Calculated properties

1. bare W(110) surface, C atom (bonded to H and 2 C, and to W of the surface; C-C 1.50 to 1.52 Å, C-surface W 2.24 Å; one of 2 alike) of intact adsorbed RuCp2, coverage = 0.88/nm2: PBEsol ΔSCF on r2SCAN+rVV10 geometries (remark: not checked against measurements; partly dissociated, with a bond stretched by over 18%) vacuum-referenced C 1s binding-energy shift (work function of the adsorbate-free surface added) vs. C bonded to H, 2 C and Ru in gas-phase bis(cyclopentadienyl)ruthenium -1.39 eV
2. Ta2O5 in the amorphous state, one Ne atom: transition-state theory on r2SCAN on r2SCAN+rVV10 geometries (remark: not checked against measurements; a learned potential made the glass; uncertain by an order of magnitude or more; a real film may be far more permeable; in some cells the top is approximate, as no saddle converged, or the barrier is only a lower bound for its path) log10 P (P in mol m⁻¹ s⁻¹ Pa⁻¹, dilute gas, 25 °C, median of 5 cells) -39.4, log10 P (P in mol m⁻¹ s⁻¹ Pa⁻¹, dilute gas, 200 °C, median of 5 cells) -30.0, log10 P (P in mol m⁻¹ s⁻¹ Pa⁻¹, dilute gas, 400 °C, median of 5 cells) -25.3
3. CCCC(C)O* → CCCCC* + O* step on a η2-CuAl(001) slab with Al/Cu termination, Miller indices referred to axes b < c < a: harmonic transition-state theory on optB88-vdW//rev-vdW-DF2 (remark: the same calculation in rev-vdW-DF2 missed its lab check on barriers; the surface itself rearranges) log10(k_f/s⁻¹) at 200 °C 1.6, log10(k_f/s⁻¹) at 300 °C 3.7, log10(k_f/s⁻¹) at 400 °C 5.2, log10 k_b (s⁻¹ per site, unit coverages) at 300 °C -6.0
4. amorphous In-Zn oxide (In:Zn = 2:1), O atom (neighbours In at 2.14 Å (which has 5 O), In at 2.19 Å (5 O), In at 2.31 Å (4 O), In at 2.54 Å (6 O); 2.1 Å from the defect) at an O vacancy (charge 0; the missing O was bonded to 3 In; nearest metals In at 1.9 Å, In at 2.0 Å, In at 2.5 Å, Zn at 3.0 Å and Zn at 3.1 Å), 1 eV broadening, energy scale calibrated to ZnO's measured peak: r2SCAN with half a core hole (remark: not checked against measurements; a learned potential made the glass) cross section at the 1st of 3 maxima in the O K-edge NEXAFS spectrum 1.21 Mb, O K-edge XAS intensity at the top of peak 2 of 3 (as a cross section) 0.83 Mb, O K-edge absorption cross section at the 3rd of 3 peaks 0.47 Mb